compound, space group, system, theory, remark, result
magnesium yttrium gold silicide Mg3Y3AuSi2, P-62m, -, LDA, -, calculated band gap 0.00 eV
Lu3AlC, Pm-3m, on the lattice of Y3AlC, HSEsol, -, lowest optical phonon at the zone centre (negative if imaginary) 84.11 cm⁻¹
aluminum gallium selenide AlGaSe5, I-4, -, PBEsol, -, shear modulus (Hill average) 23.77 GPa; Young's modulus (Hill average) 54.76 GPa; elastic constant C11 58.17 GPa; elastic constant C12 -6.41 GPa; elastic constant C13 13.61 GPa
CNNbTa, P-6m2, -, MS1, -, volume 11.1 Å³ per atom
rhodium copper silicide Rh2CuSi, Fm-3m, -, r2SCAN+SOC, -, density of states within about 0.2 eV of the Fermi level 0.361 states/eV per atom; mean Fermi velocity 5.531 10⁵ m/s
AlGa2PTe3, Cm, -, HSE06, -, calculated smallest direct gap 0.832 eV
IrRh3, P4/mmm, -, MS2, -, calculated band gap 0.00 eV
Ga4P2AsSb, P3m1, +2% uniaxial strain along [1-100], SG4, without LO-TO splitting, highest zone-center phonon 359 cm⁻¹
platinum iridium silicide PtIrSi, P4/nmm, -, optB86b-vdW, -, density of states within about 0.2 eV of the Fermi level 0.501 states/eV per atom
potassium lithium beryllium arsenide KLiBe2As2, P-3m1, -, HSE06, -, calculated smallest direct gap 2.284 eV
C3NNb6, R3, -, r2SCAN+SOC, -, volume 12.9 Å³ per atom
Ta2Pd, P4/nmm, +1.5% shear strain between [001] and [100], r²SCAN, without LO-TO splitting, highest zone-center phonon 192 cm⁻¹
C3GeNb3Sn, R3m, -, PET-OMAD-S (machine-learned potential), -, elastic constant C44 14.18 GPa; Poisson's ratio (Hill average) 0.406; longitudinal speed of sound in a polycrystal 5.352 km/s; transverse speed of sound in a polycrystal 2.129 km/s; elastic Debye temperature 284.4 K
PbSiO4, P2/c, -, HSE06, -, calculated band gap 2.20 eV
BrF2Rb, R-3m, -2.25% biaxial strain in the (0001) plane, PBEsol, -, static dielectric constant 5.2
lithium tantalum selenide LiTaSe2, P-6m2, -, r²SCAN, -, density 7.710 g/cm³; mean distance to the nearest neighbour 2.649 Å; lattice constant a 3.480 Å; lattice constant c 7.101 Å; mean distance from the Li site to its 6 nearest neighbours 2.748 Å